With r²SCAN+rVV10, we obtain for structurally rearranged NH2- and NH-functionalized amorphous Si3N4 that has adsorbed 5.2 HCl molecules per square nanometer (in-plane supercell area: 1.16 nm2) (remark: a rebuilt layer, which a real surface needn't reach; from a provisional projection; one patch of a glass that a learned potential made) a mean ICOHP in the starting surface of the silicon–nitrogen back bonds that remain intact, surface Si subsequently bonded to 1 added Cl of -8.11 eV and a mean ICOHP per intact Si–N back bond in the modified surface, surface Si carrying 1 added Cl of -8.26 eV.
Calculations on the AlN(10-10) surface carrying 19.4 adsorbed fluorine atoms per nm², with no adsorbates beforehand (in-plane supercell area: 0.93 nm2) with r²SCAN+rVV10 (remark: a rebuilt layer, which a real surface needn't reach; from a provisional projection) yield a mean ICOHP in the starting surface of the aluminum–nitrogen back bonds that remain intact, surface Al subsequently bonded to 1 added F of -5.84 eV and a mean ICOHP per intact Al–N back bond in the modified surface, surface Al carrying 1 added F of -5.76 eV.